a-ZrO2/a-Al2O3 interface with a nearby oxygen vacancy (z = 4.1 Å into a-Al2O3 (z = 0 at interface 1), bonding neighbors: 3 Al) was studied in TASK (remark: one site in one model; a nearby site is lower; a lower state of another sort isn't counted; includes a wider rearrangement of the stack; not converged with the cell's size; a lower structure may be missing; the same calculation in HSE06 missed its lab check), where its ε(+2/+1) − E_VBM, a-ZrO2 equals 3.76 eV.